DFT results

formula, symmetry, system, functional, remark, result
orthorhombic hafnia (HfO2), No. 29, "substitutional N on the O site next to substitutional N on the O site, charge +1, spin 1/2, on the O site with 3 Hf at a mean 2.10 Å and the O site with 3 Hf at a mean 2.10 Å, about C1 symmetry, nucleus: Hf with 6 O at 2.04 to 2.25 Å and 1 N at 2.35 Å, 3.2 Å from the atom with the most spin", HSE06 hybrid DFT, the electron may be partly the host's own; the isotropic part lacks core polarization, ¹⁷⁷Hf A-tensor eigenvalue of smallest magnitude 72.9 MHz; principal component of A(¹⁷⁷Hf) with the second-largest magnitude 73.2 MHz; principal component of A(¹⁷⁷Hf) with the largest absolute value 89.7 MHz
homogeneous gas-phase protolytic reaction between Ti(CH3)Cl3 and H2O2 producing Ti(CH3)(OOH)Cl2 and HCl, -, -, ωB97M-V//ωB97X-D3(BJ), this method missed its lab check on transition metals' reaction enthalpies, ΔH_r(T = 298 K) -3.0 kJ mol⁻¹; reaction Gibbs energy Δ_rG at 100 °C and 1 bar 1.6 kJ mol⁻¹; reaction Gibbs energy Δ_rG at 200 °C and 1 bar 3.0 kJ mol⁻¹; reaction Gibbs energy Δ_rG at 300 °C and 1 bar 4.3 kJ mol⁻¹; reaction Gibbs energy Δ_rG at 400 °C and 1 bar 5.5 kJ mol⁻¹